Simulation summary

| Formula | System | Method | Remark | Energy per atom relative to the bulk metal [eV] | Binding energy per atom against free atoms (positive if bound) [eV] |
|---|---|---|---|---|---|
| 3-atom Co cluster on CH3-covered Si(111) with full coverage of one CH3 on each top-layer Si atom | most stable structure located, not reacted with the substrate | rev-vdW-DF2 | the same calculation in r2SCAN+rVV10 missed its lab check; may include a change of the surface itself; an atom lies within the surface; the flat form isn't level | 1.43 | 3.74 |